Task: estimate the PBEsol result for the band of the bend of CH bonded to two C and Hf (mixed with the C-C stretch of CH bonded to two C and Hf; antisymmetric deformation of CH3 bonded to N; the highest in wavenumber of 6 such; 3 modes per cell) at the reacting site before the step O-H* + (O)2Hf(C5H5)(NMe2)* → (O)3Hf(C5H5)* + HNMe2 (earlier: HfCp(NMe2)3 binds at O-H and loses NMe2 as HNMe2, then the grafted group loses NMe2 as HNMe2 to another O-H) on amorphous SiO2 with 4.1 OH per nm² (1.5 nm² cell) (remark: not checked against measurements; one small patch, and a learned potential made the glass).
Answer: IR band intensity per simulation cell (electric field along the surface normal) 2.4 km/mol